At the r²SCAN level, a $\mathrm{Hg_{Zn}}$ center in AlCa$_{5}$Zn$_{2}$ (Fmmm) (1/8 substitution) shows a near-Fermi-level density of states (DOS, window half-width ≈ 0.4 eV) of 0.747 states/eV per atom.
According to r²SCAN, BaO$_{3}$Pb (Imma) has a calculated maximum bandgap in the neighbourhood of the Fermi energy of 0.292 eV and a calculated energy gap between occupied and unoccupied states of 0.292 eV.
At the PBEsol level, As$_{3}$SbY$_{4}$ (Cmmm) shows a near-Fermi-level density of states (DOS, window half-width ≈ 0.4 eV) of 0.143 states/eV per atom.
At the r²SCAN level, AgAlLiScSe$_{4}$ (I$\bar{4}$) shows a bulk elastic modulus of 44 GPa.
According to optB88-vdW, Hg$_{2}$Ir$_{3}$Mo$_{2}$Ni (I4mm) (remark: doubtful: it includes the strain energy of another functional's geometry) has an excess enthalpy over a mechanical mixture of P4/mmm HgMoIr$_{2}$ and P4/mmm HgMoNi$_{2}$ of -2.644 meV atom⁻¹.
According to AM05, Ni substituting for Co in InCoSb (F-43m) (1 in 8) has a near-Fermi-level density of states (DOS, window half-width ≈ 0.4 eV) of 0.635 states/eV per atom.
According to SevenNet-0 (machine-learned potential), BeCsF$_{3}$ (P2$_{1}$2$_{1}$2$_{1}$) has a ΔE$_{f}$ of -3.14 eV atom⁻¹.
At the PBEsol level, the (010) surface of B$_{2}$MoNi (P2$_{1}$/m) (6.0 Å thin film) shows a near-Fermi-level density of states (DOS, window half-width ≈ 0.2 eV) of 0.492 states/eV per atom.